{"formula": "MgPdGa", "case": "film, in (10-10) orientation,, slab thickness of about 8 Å, indexed in the ordered cell, Ga atoms nearest the surface replaced with Y", "xc": "HSE06 hybrid DFT", "vacuum work function [eV]": 3.52}
{"formula": "CaNiIn2", "case": "(001) film, about 8 Å thick, with Al for the outermost In", "xc": "vdW-DF3-opt2", "vacuum work function [eV]": 4.11}
{"formula": "Ca4LaSe5", "case": "film, in (001) orientation,, approx. thickness: 15 Å, orientation: {100} (parent cubic basis)", "xc": "HSEsol+SOC", "vacuum work function [eV]": 2.58}
{"formula": "tetragonal IrRhNi2", "sg": "#119", "case": "(100) facet, 5.4 Å thick film", "xc": "DFT-LDA", "vacuum work function [eV]": 5.30}